Calculated properties

formula	symmetry	case	method	remark	result	expt.
S3SnTeTi	#156	V_Ti^{0}, 24-atom cell, chemical potentials of the pure elements	LDA	doubtful: it includes the strain energy of another functional's geometry	formation enthalpy 4.30 eV	-
Ge3N4	#220	F_i^{0}, cell size N_atoms = 28	PBEsol	-	maximum host-atom displacement 0.268 Å	-
CdO6Zn5	#25	Cu_Zn (site 1 of 3), 1/10 substitution	vdW-DF-cx	doubtful: it includes the strain energy of another functional's geometry	substitutional energy 2.69 eV	-
SnTe	#166	ultrathin sheet, thickness of 3 layers	rev-vdW-DF2	-	CBM depth below vacuum 4.35 eV	SnTe (cubic, Fm-3m): electron affinity 4.5 eV (298 K)
Ge2S3Sb6SnTe9	#8	V_Te^{0} (site 6 of 6), 42-atom cell, chemical potentials of the pure elements	PET-OMAD-S (machine-learned potential)	doubtful: it includes the strain energy of another functional's geometry	formation enthalpy 1.71 eV	-
InN2Sc (001)	#141	film thickness 9.1 Å	LDA	-	CBM depth below vacuum 4.01 eV	-
CuAu-ordered GaInSb2	-	-	PET-OMAD-S (machine-learned potential)	-	V/N 31.5 Å3/atom	-
Al4P3Sb	#38	V_P^{0} (site 1 of 2), 32-atom cell, chemical potentials of the pure elements	r²SCAN	doubtful	formation enthalpy 3.70 eV	-